Formula & Space group & System & Method & Remark & Result \\
\hline
MnP-type ZrTe & #62 & [010]–[001] shear strain: +3% & SCAN & - & DOS near E$_{F}$ (about ±0.2 eV) 0.397 states/eV per atom \\
SrLaZn$_{2}$Si$_{2}$ & #51 & - & PBEsol & - & volume per atom 22 Å³ per atom \\
Ti$_{4}$ZnCd & #59 & - & PBEsol & - & volume per atom 17 Å³ per atom \\
brannerite-type ZnV$_{2}$O$_{6}$ & - & +3% (010) biaxial strain, out-of-plane dimension fixed & r2SCAN & - & hole effective mass (harmonic mean over directions) 1.543 mₑ; total energy per atom referenced to zero strain 8.034 meV per atom; mean in-plane normal stress in the tension-positive convention 3.743 GPa \\
Y$_{2}$CoMnCSi$_{2}$ & #8 & - & r2SCAN & - & formation enthalpy -0.7 eV per atom \\
Y2AgCd & P4/mmm & +3.6% biaxial strain in the (001) plane & mBEEF & doubtful & total energy per atom referenced to zero strain 20.75 meV per atom \\
CaZn$_{5}$As$_{4}$ & #164 & - & PBEsol & - & DOS near E$_{F}$ (about ±0.2 eV) 0.159 states/eV per atom \\
WTi$_{2}$IrO$_{8}$ & #35 & -1.5% uniaxial strain parallel to [001] & MGGAC & - & DOS near E$_{F}$ (about ±0.4 eV) 0.185 states/eV per atom \\